MgO (Fm-3m), Ga on Mg's site next to Sc on Mg's site, charge +1, spin 1/2, about C2v symmetry, nucleus: Mg with 6 O at 2.08 to 2.11 Å, 4.13 Å from the atom with the most spin, mean of 2 alike | DFT-HSE06 (remark: this charge is never the stable one; the isotropic part lacks core polarization) | ²⁵Mg principal hyperfine coupling constant of smallest magnitude: -4.24 MHz | principal value of A(²⁵Mg) with the second-largest magnitude: -4.24 MHz | ²⁵Mg HFC principal component A$_{ii}$ (largest in magnitude): -4.97 MHz